Simulation summary

| crystal | system | functional | ionization energy [eV] |
|---|---|---|---|
| MoTlOCl4 | N substituting for O in a sheet, 1 in 4 | HSE06 | 7.32 |